Calculated properties

According to band alignment in G0W0 (on r²SCAN's bands), the (2-1-12) surface of LaBiGeO6 in P312 has a quasiparticle ionisation energy (IE) from G_0W_0 of 7.86 eV and a G0W0 electron affinity of the most stable surface of 3.75 eV.

At the band alignment in G0W0 (on r²SCAN's bands) level, a (010) slab of zinc molybdenum oxide ZnMoO<sub>4</sub> in P2/c shows a quasiparticle ionisation energy (IE) from G_0W_0 of 8.08 eV and a G0W0 electron affinity of the most stable surface of 4.50 eV.

According to band alignment in G0W0 (on r²SCAN's bands), a (0001) slab of ilmenite CdSnO<sub>3</sub> in R-3 has a quasiparticle ionisation energy (IE) from G_0W_0 of 7.57 eV and a G0W0 electron affinity of the most stable surface of 4.43 eV.

According to band alignment in G0W0 (on r²SCAN's bands), a (100) slab of Tl(BF<sub>4</sub>)F<sub>2</sub> in Pnma has a quasiparticle ionisation energy (IE) from G_0W_0 of 12.17 eV and a G0W0 electron affinity of the most stable surface of 5.87 eV.

At the band alignment in G0W0 (on r²SCAN's bands) level, a (110) slab of NaTe<sub>2</sub>O<sub>4</sub>Cl in P4/mmm shows a quasiparticle ionisation energy (IE) from G_0W_0 of 8.23 eV and a G0W0 electron affinity of the most stable surface of 6.69 eV.

According to band alignment in G0W0 (on r²SCAN's bands), a (010) slab of Be<sub>4</sub>GaSbTe<sub>4</sub> in Imm2 has a quasiparticle ionisation energy (IE) from G_0W_0 of 5.53 eV and a G0W0 electron affinity of the most stable surface of 3.41 eV.

At the band alignment in G0W0 (on r²SCAN's bands) level, a (001) slab of Li<sub>3</sub>OCl in P4/nmm shows a quasiparticle ionisation energy (IE) from G_0W_0 of 10.22 eV and a G0W0 electron affinity of the most stable surface of 2.42 eV.

At the band alignment in G0W0 (on r²SCAN's bands) level, a (001) slab of lead indium fluoride PbInF<sub>7</sub> in P2<sub>1</sub> shows a quasiparticle ionisation energy (IE) from G_0W_0 of 13.47 eV and a G0W0 electron affinity of the most stable surface of 7.87 eV.

According to band alignment in G0W0 (on r²SCAN's bands), a (110) slab of SbO(AsO<sub>4</sub>) in C2/c has a quasiparticle ionisation energy (IE) from G_0W_0 of 12.15 eV and a G0W0 electron affinity of the most stable surface of 7.19 eV.

According to band alignment in G0W0 (on r²SCAN's bands), the (110) surface of LaTaON2 in Fmmm has a quasiparticle ionisation energy (IE) from G_0W_0 of 5.27 eV and a G0W0 electron affinity of the most stable surface of 3.68 eV.

According to band alignment in G0W0 (on r²SCAN's bands), a (100) slab of PbInO<sub>2</sub>Cl in I4mm has a quasiparticle ionisation energy (IE) from G_0W_0 of 6.53 eV and a G0W0 electron affinity of the most stable surface of 4.40 eV.

At the band alignment in G0W0 (on r²SCAN's bands) level, the (100) surface of NbReO6 in C2 shows a quasiparticle ionisation energy (IE) from G_0W_0 of 9.09 eV and a G0W0 electron affinity of the most stable surface of 6.23 eV.

According to band alignment in G0W0 (on r²SCAN's bands), a (011) slab of zinc chromium oxide ZnCrO<sub>4</sub> in Cmcm has a quasiparticle ionisation energy (IE) from G_0W_0 of 9.01 eV and a G0W0 electron affinity of the most stable surface of 5.20 eV.

At the band alignment in G0W0 (on r²SCAN's bands) level, the (0001) surface of NaAs4O6Cl in P6/mmm shows a quasiparticle ionisation energy (IE) from G_0W_0 of 7.53 eV and a G0W0 electron affinity of the most stable surface of 1.96 eV.

According to G0W0 from r²SCAN, with the vacuum from r²SCAN, a (001) slab of Y<sub>2</sub>O<sub>2</sub>(SeO<sub>3</sub>) in P-1 has a quasiparticle ionisation energy (IE) from G_0W_0 of 7.41 eV and a depth of the G0W0 quasiparticle conduction band edge below the vacuum level of 1.08 eV.

According to band alignment in G0W0 (on r²SCAN's bands), the (11-20) surface of InGeAsO6 in P312 has a quasiparticle ionisation energy (IE) from G_0W_0 of 9.98 eV and a G0W0 electron affinity of the most stable surface of 5.41 eV.

According to band alignment in G0W0 (on r²SCAN's bands), a (110) slab of thallium aluminum selenide Tl<sub>3</sub>AlSe<sub>4</sub> in I-42m has a quasiparticle ionisation energy (IE) from G_0W_0 of 5.27 eV and a G0W0 electron affinity of the most stable surface of 3.66 eV.

According to band alignment in G0W0 (on r²SCAN's bands), a (110) slab of In<sub>2</sub>TeO<sub>6</sub> in P4<sub>2</sub>/mnm has a quasiparticle ionisation energy (IE) from G_0W_0 of 9.46 eV and a G0W0 electron affinity of the most stable surface of 6.46 eV.

According to band alignment in G0W0 (on r²SCAN's bands), the (010) surface of NaInGeO4 in Pnma has a quasiparticle ionisation energy (IE) from G_0W_0 of 8.31 eV and a G0W0 electron affinity of the most stable surface of 3.38 eV.

According to band alignment in G0W0 (on r²SCAN's bands), a (01-12) slab of HgZnPo<sub>2</sub>O<sub>6</sub> in R3 has a quasiparticle ionisation energy (IE) from G_0W_0 of 6.14 eV and a G0W0 electron affinity of the most stable surface of 2.68 eV.

At the band alignment in G0W0 (on r²SCAN's bands) level, a (10-10) slab of ZnInIO<sub>6</sub> in P321 shows a quasiparticle ionisation energy (IE) from G_0W_0 of 9.91 eV and a G0W0 electron affinity of the most stable surface of 6.43 eV.

At the band alignment in G0W0 (on r²SCAN's bands) level, a (001) slab of aluminum vanadium oxide AlVO<sub>4</sub> in C2/m shows a quasiparticle ionisation energy (IE) from G_0W_0 of 8.34 eV and a G0W0 electron affinity of the most stable surface of 4.14 eV.

According to band alignment in G0W0 (on r²SCAN's bands), a (11-20) slab of LiWSbO<sub>6</sub> in P312 has a quasiparticle ionisation energy (IE) from G_0W_0 of 9.24 eV and a G0W0 electron affinity of the most stable surface of 5.43 eV.

According to band alignment in G0W0 (on r²SCAN's bands), a (0001) slab of LiTiON in P-3m1 has a quasiparticle ionisation energy (IE) from G_0W_0 of 5.58 eV and a G0W0 electron affinity of the most stable surface of 3.22 eV.

According to band alignment in G0W0 (on r²SCAN's bands), the (011) surface of K2Pt(NO2)3Cl3 in P21/m has a quasiparticle ionisation energy (IE) from G_0W_0 of 8.42 eV and a G0W0 electron affinity of the most stable surface of 3.22 eV.

According to band alignment in G0W0 (on r²SCAN's bands), the (101) surface of BiAsO4 in I41/a has a quasiparticle ionisation energy (IE) from G_0W_0 of 7.55 eV and a G0W0 electron affinity of the most stable surface of 2.64 eV.

According to band alignment in G0W0 (on r²SCAN's bands), a (111) slab of vacancy-ordered double perovskite Cs<sub>2</sub>SnCl<sub>6</sub> in Fm-3m has a quasiparticle ionisation energy (IE) from G_0W_0 of 8.88 eV and a G0W0 electron affinity of the most stable surface of 3.42 eV.

According to band alignment in G0W0 (on r²SCAN's bands), a (0001) slab of Ca<sub>2</sub>Ga<sub>2</sub>Se<sub>2</sub>S<sub>3</sub> in P-3m1 has a quasiparticle ionisation energy (IE) from G_0W_0 of 6.95 eV and a G0W0 electron affinity of the most stable surface of 4.56 eV.

According to band alignment in G0W0 (on r²SCAN's bands), a (001) slab of sodium mercury cadmium bromide Na<sub>8</sub>HgCd<sub>3</sub>Br<sub>16</sub> in Pm has a quasiparticle ionisation energy (IE) from G_0W_0 of 9.43 eV and a G0W0 electron affinity of the most stable surface of 5.20 eV.

According to band alignment in G0W0 (on r²SCAN's bands), the (0001) surface of TlInCl6 in P312 has a quasiparticle ionisation energy (IE) from G_0W_0 of 9.75 eV and a G0W0 electron affinity of the most stable surface of 5.23 eV.

According to band alignment in G0W0 (on r²SCAN's bands), a (100) slab of lithium gallium tin sulfide LiGaSnS<sub>4</sub> in I-4 has a quasiparticle ionisation energy (IE) from G_0W_0 of 8.15 eV and a G0W0 electron affinity of the most stable surface of 4.23 eV.

At the band alignment in G0W0 (on r²SCAN's bands) level, the (110) surface of Tl3VSe4 in I-43m shows a quasiparticle ionisation energy (IE) from G_0W_0 of 5.99 eV and a G0W0 electron affinity of the most stable surface of 3.47 eV.